Simulation summary

With PBEsol+DMFT, we obtain for the (11-20) surface of AgMnSe2 (P-3m1) (5.6 Å film) a maximum PM-phase persistent d-shell moment of 4.120 μ_B and a largest instantaneous d-shell moment m_inst of 4.211 μ_B. Calculations on the (0001) surface of TiIr3 (P63/mmc) (8.8 Å film) with SG4 (remark: doubtful: it includes the strain energy of another functional's geometry) yield a γ_surf of 2.79 J/m². With HSE06+D3, we obtain for an ultrathin sheet of monoclinic ZrTeS4 (P2/m, No. 10) (layer count 4) an EA of 4.62 eV. With mBEEF, we obtain for neutral antisite Ti on the Zr sublattice (site 1 of 3) in trigonal Zr5TiN6 (P-3m1, No. 164) (supercell of 36 atoms) a DOS near EF (about ±0.4 eV) of 0.353 states/eV per atom. With PBEsol, we obtain for hexagonal Mg2CoSn (P6_3/mmc, No. 194) a DOS near EF (about ±0.2 eV) of 0.569 states/eV per atom, a shear modulus (VRH average) of 44.81 GPa, a VRH-averaged elastic modulus E of 113.3 GPa, an elastic stiffness constant C11 of 161.8 GPa, an elastic stiffness constant C12 of 85.52 GPa and an elastic stiffness constant C13 of 36.39 GPa. With r²SCAN, we obtain for the (001) surface of CoTi2S4 (C2/m) (15.3 Å film) a mean distance to the closest neighbouring atom of 2.309 angstrom, a film thickness t from the outermost nuclear positions of 14.83 angstrom and a shortest interatomic distance of 2.204 angstrom. Calculations on a neutral Se vacancy in monoclinic Pd2SeS3 (P2_1, No. 4) (supercell of 24 atoms) with PBEsol yield a DOS near EF (about ±0.4 eV) of 0.264 states/eV per atom. Calculations on WVS2Se2 (P1) with r2SCAN+D3(BJ) yield an a-axis length of 3.236 angstrom, a b of 5.616 angstrom and a c lattice constant of 12.79 angstrom. Calculations on monoclinic PdPt5Sn8 (P2/m, No. 10) with PBEsol yield a mean bond length at the Pt site for 8-fold coordination of 2.764 angstrom and a mean bond length at the Pd site for 8-fold coordination of 2.771 angstrom. Calculations on a Ba atom occupying a Sr lattice site (9-fold site) in orthorhombic Sr5MgZn2 (Fmmm, No. 69) (sublattice concentration 1/20) with PBEsol yield an a-axis length of 12.17 angstrom, a b of 12.28 angstrom, a c lattice constant of 15.79 angstrom, a ⟨d⟩ from the doped site to its 9 NNs of 3.740 angstrom and a per-atom volume change ΔV/V0 of 0.647 %. Calculations on a neutral Pt vacancy (site 1 of 7) in monoclinic Pt11Al5 (P2/m, No. 10) (in the platinum-rich limit, using a cell of 32 atoms) with r²SCAN yield a defect formation enthalpy ΔHf of 1.70 eV. Calculations on a P atom occupying an O lattice site (1-fold site) in trigonal RbInW2O8 (P-3m1, No. 164) (with 4.17% phosphorus) with HSE06 yield a calculated width of the largest electronic gap close to EF of 2.323 eV, a calculated HOMO-LUMO energy gap ΔEHL of 1.033 eV, a total spin magnetic moment of the cell of 1 μ_B and a largest local magnetic moment (spin contribution) of 0.343 μ_B. Calculations on YRh2Zn2 (P4/mbm) with HISS yield a DOS near EF (about ±0.2 eV) of 0.219 states/eV per atom. With r²SCAN, we obtain for neutral antisite Y on the Sn sublattice (9-fold site) in tetragonal La2Y4Sn3O2 (I4/mmm, No. 139) (supercell of 33 atoms) a mean radial displacement of the defect's first coordination shell (positive outward) of 0.006 angstrom and a maximum atomic displacement in the host lattice of 0.094 angstrom. As measured, Sn (I41/amd) has a refractive index of 1.48 (at 589 nm, reflected light polarization). Calculations on tetragonal tin (P4_32_12, No. 96) with SCAN0 (remark: doubtful) yield a lowest photon energy hν with α ≥ 10 μm⁻¹ of 1.343 eV, a reflectance R at λ = 589 nm of 59.69 %, an index of refraction at 589 nm of 6.435, an optical extinction coefficient at a wavelength of 589 nm of 2.928, an index of refraction at 193 nm of 0.765 and an optical extinction coefficient at a wavelength of 193 nm of 2.512. With HSE06, we obtain for a (100)-oriented surface of monoclinic Pt2AuZn6 (C2/m, No. 12) (thickness t = 8.1 Å) (remark: doubtful: it includes the strain energy of another functional's geometry) a γ_surf of 1.45 J/m².